Simulation summary

At the GGA-PBEsol level, tetragonal ZnMnLa6N2 (I4/mmm) shows a net spin moment of 0.34 Bohr magnetons per atom.
At the rev-vdW-DF2+SOC level, hexagonal GaCuMn (P63/mmc) shows a net spin moment of 0.92 Bohr magnetons per atom.
According to HISS, trigonal Fe2DyO6 (P-31m) has a net spin moment of 0.00 Bohr magnetons per atom.
At the HISS level, tetragonal Pb2Mn2Y (I4/mmm) (remark: not the ground state) shows a net spin moment of 1.70 Bohr magnetons per atom.
At the HISS level, orthorhombic CuPtNd2 (Amm2) shows a net spin moment of 1.72 Bohr magnetons per atom.
According to GGA-PBEsol, AlFeB2O6 (R-3) (remark: not the ground state) has a net spin moment of 0.50 Bohr magnetons per atom.
At the GGA-PBEsol level, tetragonal rubidium tetrafluoromanganate(II) (I4/mmm) (remark: not the ground state) shows a net spin moment of 0.71 Bohr magnetons per atom.
According to r²SCAN, rhombohedral RuLaBa2O6 (R-3) (+1% [11-20] uniaxial strain) (remark: not the ground state) has a net spin moment of 0.30 Bohr magnetons per atom.
According to HSE03, tetragonal NiPd2Ta (P4/mmm) has a net spin moment of 0.27 Bohr magnetons per atom.
According to HSE, Pd5Mn (Cmmm) has a net spin moment of 1.01 Bohr magnetons per atom.
At the HSE level, tetragonal InGd2CaS (P4/mmm) (remark: not the ground state) shows a net spin moment of 2.96 Bohr magnetons per atom.
At the GGA-PBEsol level, cubic tetracobalt nitride (Pm-3m) shows a net spin moment of 1.23 Bohr magnetons per atom.